When the Sn-B pair (Sn_Ge–B_Ge) in diamond-cubic Ge (#227) (exp. lattice, q = -1, C3v) is calculated with RPBE, the mean distance from B to 3 Ge neighbours (for the defect's B, 64-site cell, one k-point) is 2.112 Å.